Computed values

compound  space group  experimental value  functional  formation energy from the elements [eV atom⁻¹]
thorium niobium molybdenum carbide Th₄NbMoC₄  Cm, no. 8  -  r²SCAN  -0.33
CuSe (cupric selenide)  F4̄3m, no. 216  CuSe (P63/mmc): formation enthalpy = -39.5 kJ/mol (298 K)  r²SCAN  -0.19